Calculated properties

## intermetallic ScInAl, thin film exposing the (11-20) face, about 14 Å thick
HISS results
DOS near EF (about ±0.2 eV): 0.344 states/eV per atom

## manganese cobalt silicide Mn3CoSi (P2_13), (001) slab, 6.0 Å film
DFT (r2SCAN) results
DOS near EF (about ±0.2 eV): 0.585 states/eV per atom
spin polarization around the Fermi energy: -36.52 %
maximum atom-resolved spin moment: 4.177 μB

## intermetallic TaNb2 (I4/mmm), (001) slab, 9.8 Å film
DFT (PBEsol) results
DOS near EF (about ±0.2 eV): 1.048 states/eV per atom

## intermetallic AuAl (Pnma), (010) slab, 7.0 Å film
DFT (PBEsol) results
remark: doubtful
DOS near EF (about ±0.2 eV): 0.316 states/eV per atom

## Ba2As (Fm-3m)
vdW-DF3-opt2 results
DOS near EF (about ±0.2 eV): 0.788 states/eV per atom
Fermi velocity averaged over the Fermi surface: 3.537 10⁵ m/s

## RhCu4Al5 (P4/m), (110) surface, 9.3 Å film
HISS results
DOS near EF (about ±0.2 eV): 0.248 states/eV per atom

## intermetallic Sr2PtIn6 (P-3m1), (10-10) slab, 11.4 Å film
DFT (PBEsol) results
remark: doubtful
DOS near EF (about ±0.2 eV): 0.488 states/eV per atom

## potassium antimonide K3Sb2 (C2/c), (110) slab, 12.9 Å film
vdW-DF3-opt2 results
DOS near EF (about ±0.2 eV): 0.743 states/eV per atom